DFT results

r²SCAN run on BeCaSi in P63/mmc, #194 finished: density = 2.25 g/cm³, states at Fermi level = 0.21 per eV per atom
r²SCAN run on Ge3LuNi in Cmmm, #65 finished: density = 8.66 g/cm³, energy above competing phases = 6 meV/atom, cohesive energy = 4.65 eV/atom, states at Fermi level = 0.25 per eV per atom
r2SCAN+rVV10 run on In3SbTe3 in R3m, #160 finished: density = 5.70 g/cm³, energy above competing phases = 13 meV/atom, cohesive energy = 2.97 eV/atom
r²SCAN run on SnTi in P63/mmc, #194, no spin finished: density = 6.22 g/cm³, cohesive energy = 4.12 eV/atom, states at Fermi level = 0.45 per eV per atom
r2SCAN+rVV10 run on Cl3In5Te6 in Pm, #6 finished: density = 4.61 g/cm³, energy above competing phases = 39 meV/atom, cohesive energy = 2.98 eV/atom
r2SCAN+rVV10 run on Nb5Te4V in P4/mmm, #123 finished: density = 7.71 g/cm³, cohesive energy = 5.26 eV/atom, states at Fermi level = 0.549 per eV per atom
r2SCAN+rVV10 run on NaNbO2 in P-6m2, #187 finished: density = 5.66 g/cm³, energy above competing phases = 14 meV/atom, cohesive energy = 5.90 eV/atom
r2SCAN+rVV10 run on CaH4I2Si2 in C2/m, #12 finished: density = 3.05 g/cm³, energy above competing phases = 39 meV/atom, cohesive energy = 3.25 eV/atom
r²SCAN run on Sr2NbN3 in Cmc21 finished: density = 4.57 g/cm³, energy above competing phases = -200 meV/atom, cohesive energy = 5.35 eV/atom
PBE run on UFe3B2 in P6/mmm finished: density = 11.13 g/cm³, energy above competing phases = -79 meV/atom, cohesive energy = 6.02 eV/atom, states at Fermi level = 0.62 per eV per atom
r²SCAN run on La(CN2)F in Cmcm finished: density = 4.95 g/cm³, energy above competing phases = -18 meV/atom, cohesive energy = 6.30 eV/atom
r²SCAN run on YSbP4 in P21/m finished: density = 4.10 g/cm³, cohesive energy = 3.91 eV/atom
r²SCAN run on AlInPt in R-3m, #166 finished: density = 9.55 g/cm³, energy above competing phases = 47 meV/atom, cohesive energy = 4.65 eV/atom, states at Fermi level = 0.37 per eV per atom
r2SCAN+rVV10 run on La2Al2Cl in R-3m finished: density = 4.72 g/cm³, energy above competing phases = -12 meV/atom, cohesive energy = 4.61 eV/atom, states at Fermi level = 0.39 per eV per atom
r²SCAN run on CdP4Sr2Zn3 in Pm, #6 finished: density = 4.71 g/cm³, energy above competing phases = 20 meV/atom, cohesive energy = 3.06 eV/atom
r²SCAN run on TaTe2Tl in P-6m2, #187 finished: density = 9.43 g/cm³, energy above competing phases = 82 meV/atom, cohesive energy = 3.96 eV/atom, states at Fermi level = 0.677 per eV per atom
r²SCAN run on SrZnPF in P4/nmm finished: density = 4.64 g/cm³, energy above competing phases = -8 meV/atom, cohesive energy = 4.00 eV/atom
r²SCAN run on KCu2S4 in P-4m2 finished: density = 2.78 g/cm³, energy above competing phases = 184 meV/atom, cohesive energy = 3.26 eV/atom, states at Fermi level = 0.51 per eV per atom
r²SCAN run on β-MoSi2 in P6222, #180 finished: density = 6.33 g/cm³, energy above competing phases = 30 meV/atom, cohesive energy = 5.43 eV/atom [expt.: density = 6.32 g/cm³ (β, CrSi2 type)]
r2SCAN+D4 run on HLiO in P4/nmm, #129 finished: density = 1.54 g/cm³, energy above competing phases = -72 meV/atom [expt.: density = 1.45 g/cm³ (tetragonal)]
r²SCAN run on Hg3Se in P4/mmm finished: density = 10.68 g/cm³, energy above competing phases = 120 meV/atom, cohesive energy = 0.99 eV/atom, states at Fermi level = 0.35 per eV per atom
r2SCAN+rVV10 run on InO2Sc in R-3m, #166 finished: density = 5.62 g/cm³, cohesive energy = 5.89 eV/atom, states at Fermi level = 0.043 per eV per atom
r²SCAN run on LaMgNaO6W in P21, #4 finished: density = 6.44 g/cm³, energy above competing phases = -26 meV/atom, cohesive energy = 6.09 eV/atom
r²SCAN run on LiMgSi4Ti4 in P4/m, #83, no spin finished: density = 3.61 g/cm³, cohesive energy = 4.56 eV/atom, states at Fermi level = 0.755 per eV per atom
r²SCAN run on Ge3PtSr in I4mm, #107 finished: density = 8.07 g/cm³, energy above competing phases = -25 meV/atom, cohesive energy = 4.48 eV/atom, states at Fermi level = 0.30 per eV per atom
r²SCAN run on O6Pb2TiZr in P4mm, #99 finished: density = 7.82 g/cm³, energy above competing phases = 21 meV/atom, cohesive energy = 5.93 eV/atom
PBEsol run on AlIrLiPt in F-43m, #216 finished: density = 13.70 g/cm³, states at Fermi level = 0.24 per eV per atom
r²SCAN run on AcO4P in Cmcm, #63 finished: density = 5.88 g/cm³, energy above competing phases = 34 meV/atom, cohesive energy = 6.33 eV/atom
rev-vdW-DF2 run on FNSr in P-3m1, #164 finished: density = 3.91 g/cm³
r²SCAN run on B8LuRh8Th in P-4m2, #115 finished: density = 10.33 g/cm³, energy above competing phases = 39 meV/atom, cohesive energy = 6.36 eV/atom, states at Fermi level = 0.39 per eV per atom
r²SCAN run on In4Sr in Imma, #74 finished: density = 6.48 g/cm³, energy above competing phases = 49 meV/atom, cohesive energy = 2.64 eV/atom, states at Fermi level = 0.39 per eV per atom
r2SCAN+D4 run on F2GeO in C2/c, #15 finished: density = 4.98 g/cm³, energy above competing phases = 69 meV/atom